First-principles data

We ran r²SCAN on Zn2SnO4 (P4122) with 12.5% of the Sn sites occupied by W (1.5×10²¹ cm⁻³) (periodic array of neutral dopants, at the undoped r2SCAN lattice) (remark: not checked against measurements; dopant states pin the Fermi level, so the carrier count is an estimate) and found that its Δ_SOC(EF − EC) for the undoped host with rigid bands at the same electron concentration n is 0.000 eV.
We ran r²SCAN on F-43m BAs with [Ge_As] = 2.3×10²¹ cm⁻³ (6.25% of As sites) (periodic array of neutral dopants, at the undoped r2SCAN lattice) (remark: not checked against measurements) and found that its SOC-induced change in E_VBM − EF (undoped host, rigid-band approximation, same hole concentration) is 0.065 eV.
When Zn2SnO4 (P4122) with 6.25% of the Zn sites occupied by Ce (1.5×10²¹ cm⁻³) (periodic array of neutral dopants, site beside 4 O, at the undoped r2SCAN lattice, site symmetry 2) is calculated with r²SCAN (remark: not checked against measurements), the Δ_SOC(EF − EC) for the undoped host with rigid bands at the same electron concentration n is 0.000 eV.
We ran r2SCAN on r2SCAN+rVV10 geometries on Br-doped 2H-MoSe2 (P63/mmc) with 2.08% of Se sites substituted (6.7×10²⁰ cm⁻³) (bulk layered crystal, periodic array of neutral dopants, at the undoped r2SCAN+rVV10 lattice) (remark: not checked against measurements) and found that its Δ_SOC(EF − EC) for the undoped host with rigid bands at the same electron concentration n is -0.001 eV.